When Cl diffusion along the Σ9 (221)[1-10] symmetric tilt grain boundary in bcc Mo is calculated with r2SCAN (remark: this method missed its lab check), the activation energy for diffusion along [1-10] (including any defect formation energy) is 1.94 eV, the activation energy for diffusion along [11-4] (including any defect formation energy) is 2.18 eV, the minimum activation energy over directions, referenced to bulk diffusion is -1.13 eV and the effective boundary activation energy with segregation, Q_gb + E_seg, minus the bulk activation energy (lowest-Q direction) is -3.54 eV. We ran PBEsol on titanium diffusion along the Σ11 (113)[1-10] symmetric tilt grain boundary in face-centered cubic copper (remark: the same calculation in r2SCAN missed its lab check) and found that its activation energy for diffusion along [1-10] (including any defect formation energy) is 1.46 eV, its activation energy for diffusion along [33-2] (including any defect formation energy) is 1.82 eV, its minimum activation energy over directions, referenced to bulk diffusion is -0.51 eV and its effective boundary activation energy with segregation, Q_gb + E_seg, minus the bulk activation energy (lowest-Q direction) is -0.69 eV. We ran PBEsol on O diffusion along the coincidence interface of Mo(110) with Si-terminated 3C-SiC(111) (6:5 lattice match, 19.5° rotation, strains of 2.3% and 0.2% in SiC) (remark: the same calculation in r2SCAN missed its lab check; an idealized interface) and found that its activation energy for diffusion along [-111] (including any defect formation energy) is 1.51 eV and its activation energy for diffusion along [1-12] (including any defect formation energy) is 1.77 eV. When Mg interface diffusion at the Cu(111) ∥ Ru(0001) CSL interface (13:12 coincidence cell, rotation angle 16.1°, Ru strained by -2.7% and -2.7%) is calculated with PBEsol (remark: the same calculation in r2SCAN missed its lab check; an idealized interface), the activation energy for diffusion along [-101] (including any defect formation energy) is 1.57 eV, the activation energy for diffusion along [1-21] (including any defect formation energy) is 1.57 eV, the minimum activation energy over directions, referenced to bulk diffusion is -0.30 eV and the effective boundary activation energy with segregation, Q_gb + E_seg, minus the bulk activation energy (lowest-Q direction) is -0.50 eV. We ran PBEsol on Si diffusion along the Σ13 (31-40)[0001] symmetric tilt grain boundary in hcp Ru (remark: the same calculation in r2SCAN missed its lab check) and found that its activation energy for diffusion along [0001] (including any defect formation energy) is 2.86 eV, its activation energy for diffusion along [5-720] (including any defect formation energy) is 3.63 eV, its minimum activation energy over directions, referenced to bulk diffusion is -1.76 eV and its effective boundary activation energy with segregation, Q_gb + E_seg, minus the bulk activation energy (lowest-Q direction) is -3.23 eV. We ran r2SCAN on O diffusion along the Σ5 (210)[001] symmetric tilt grain boundary in fcc Ir (remark: this method missed its lab check) and found that its activation energy for diffusion along [001] (including any defect formation energy) is 1.18 eV, its activation energy for diffusion along [1-20] (including any defect formation energy) is 1.18 eV, its minimum activation energy over directions, referenced to bulk diffusion is -1.69 eV and its effective boundary activation energy with segregation, Q_gb + E_seg, minus the bulk activation energy (lowest-Q direction) is -3.05 eV. We ran PBEsol on grain boundary diffusion of H in bcc Nb along the Σ3(112)[1-10] symmetric tilt boundary (remark: the same calculation in r2SCAN missed its lab check) and found that its activation energy for diffusion along [1-10] (including any defect formation energy) is 0.18 eV, its activation energy for diffusion along [11-1] (including any defect formation energy) is 0.21 eV, its minimum activation energy over directions, referenced to bulk diffusion is 0.04 eV and its effective boundary activation energy with segregation, Q_gb + E_seg, minus the bulk activation energy (lowest-Q direction) is 0.04 eV. When diffusion of silver in bulk rhodium is calculated with PBEsol (remark: the same calculation in r2SCAN missed its lab check), the activation enthalpy of diffusion, including any defect formation enthalpy is 3.82 eV. When P diffusion along the coincidence interface of Ir(111) with O-terminated α-quartz SiO2(0001) (13:4 lattice match, 13.9° rotation, strains of -0.4% and -0.4% in SiO2) is calculated with r2SCAN (remark: this method missed its lab check; an idealized interface; metastable, as the host can rebuild around the defect), the activation energy for diffusion along [-101] (including any defect formation energy) is 1.63 eV, the activation energy for diffusion along [1-21] (including any defect formation energy) is 1.63 eV, the minimum activation energy over directions, referenced to bulk diffusion is -0.49 eV and the effective boundary activation energy with segregation, Q_gb + E_seg, minus the bulk activation energy (lowest-Q direction) is -4.41 eV. When in-plane Zr diffusion at the Rh(111)/TiN(111) coincidence interface (Ti-terminated TiN) (16:13 lattice match, 13.9° rotation, strains of -0.4% and -0.4% in TiN) is calculated with PBEsol (remark: the same calculation in r2SCAN missed its lab check; an idealized interface; metastable, as the host can rebuild around the defect), the activation energy for diffusion along [-101] (including any defect formation energy) is 3.42 eV, the activation energy for diffusion along [1-21] (including any defect formation energy) is 3.42 eV, the minimum activation energy over directions, referenced to bulk diffusion is -0.38 eV and the effective boundary activation energy with segregation, Q_gb + E_seg, minus the bulk activation energy (lowest-Q direction) is -0.41 eV. When Mg diffusion along the coincidence interface of Cu(111) with O-terminated α-quartz SiO2(0001) (4:1 lattice match, 0° rotation, strains of 2.8% and 2.8% in SiO2) is calculated with RPBE (remark: the same calculation in r2SCAN missed its lab check; an idealized interface; the defect probably lies lower away from the interface), the activation energy for diffusion along [-101] (including any defect formation energy) is 1.46 eV. When Ag interface diffusion at the Cu(111) ∥ Ti(0001) CSL interface (4:3 coincidence cell, rotation angle 30°, Ti strained by -0.6% and -0.6%) is calculated with PBEsol (remark: the same calculation in r2SCAN missed its lab check; an idealized interface), the activation energy for diffusion along [-101] (including any defect formation energy) is 1.46 eV and the activation energy for diffusion along [1-21] (including any defect formation energy) is 1.46 eV. We ran RPBE on in-plane Si diffusion at the Cu(111)/TiN(111) coincidence interface (N-terminated TiN) (4:3 lattice match, 30° rotation, strains of -2.4% and -2.4% in TiN) (remark: the same calculation in r2SCAN missed its lab check; an idealized interface) and found that its activation energy for diffusion along [-101] (including any defect formation energy) is 0.80 eV, its activation energy for diffusion along [1-21] (including any defect formation energy) is 0.80 eV, its minimum activation energy over directions, referenced to bulk diffusion is -0.76 eV and its effective boundary activation energy with segregation, Q_gb + E_seg, minus the bulk activation energy (lowest-Q direction) is -1.07 eV. We ran r2SCAN+rVV10 on Mn diffusion along the coherent interface of Cu(111) with two sheets of h-BN (1:1 lattice match, 0° rotation, strains of 0.7% and 0.7% in BN) (remark: the same calculation in r2SCAN missed its lab check; an idealized interface) and found that its activation energy for diffusion along [-101] (including any defect formation energy) is 1.64 eV, its activation energy for diffusion along [1-21] (including any defect formation energy) is 1.64 eV, its minimum activation energy over directions, referenced to bulk diffusion is -0.37 eV and its effective boundary activation energy with segregation, Q_gb + E_seg, minus the bulk activation energy (lowest-Q direction) is -0.46 eV.